{"formula": "Mg2InSn2", "sg": "Cmmm", "xc": "r²SCAN", "size of the In NMR quadrupolar coupling CQ [MHz]": 107, "maximum indium nuclear quadrupole resonance (NQR) frequency [MHz]": 17.4, "electric field gradient Vzz at Sn [×10²¹ V/m²]": -7.37, "asymmetry parameter η of the Sn EFG tensor": 0.70}
{"formula": "Cs2TlMgCl5", "sg": "Immm", "xc": "r2SCAN+rVV10", "distance to the convex hull [meV/atom]": 67, "E_coh [eV/atom]": 3.39, "ρ [g/cm^3]": 3.92, "formation energy with SOC [eV/atom]": -2.008}
{"formula": "Pb6B10O21", "sg": "P-1", "xc": "r²SCAN", "energy separation ΔE to the next valence band [eV]": 0.23}
{"formula": "Mg2AuGe", "sg": "Pmmn", "xc": "r²SCAN", "number of electrons in occupied 5d states per Au atom": 9.8, "occupied Au 5d band centre relative to EF [eV]": -5.21, "number of electrons in occupied 4s states per Ge atom": 1.8, "occupied Ge 4s band centre relative to EF [eV]": -8.64, "number of electrons in occupied 4p states per Ge atom": 3.9, "occupied Ge 4p band centre relative to EF [eV]": -3.22}
{"formula": "Cs2AcNpSe4", "sg": "P2/m", "xc": "HSE06", "calculated Eg^dir [eV]": 1.88}
{"formula": "BaPd2Au10", "sg": "Fmmm", "xc": "r²SCAN", "number of electrons in occupied 5p states per Ba atom": 6.0, "occupied Ba 5p band centre relative to EF [eV]": -13.23, "number of electrons in occupied 4d states per Pd atom": 9.4, "occupied Pd 4d band centre relative to EF [eV]": -2.36, "number of electrons in occupied 5d states per Au atom": 9.8, "occupied Au 5d band centre relative to EF [eV]": -4.07}
{"formula": "CsHoS2", "sg": "R-3m", "xc": "r2SCAN+rVV10", "bulk modulus [GPa]": 49}
{"formula": "FrKMnCl4", "sg": "P21/m", "xc": "r2SCAN+U+rVV10", "magnetic moment per atom [μB/atom]": 0.00}
{"formula": "PdAgZn4", "sg": "C2/m", "xc": "r²SCAN", "reflectance trough wavelength [nm]": 400, "dip reflectance [%]": 49}
{"formula": "RbKUS4", "sg": "Cmcm", "xc": "r2SCAN+rVV10", "size of the K NMR quadrupolar coupling CQ [MHz]": 0.562, "maximum potassium nuclear quadrupole resonance (NQR) frequency [MHz]": 0.282}
{"formula": "BaIrPd2Ga4", "sg": "R-3m", "xc": "r²SCAN", "imaginary part of the interband dielectric function at 3 eV": 7.8, "imaginary part of the interband dielectric function at 5 eV": 7.4}
{"formula": "ZrTiGe", "sg": "I4/mmm", "xc": "r²SCAN", "magnetic moment per atom [μB/atom]": 0.00}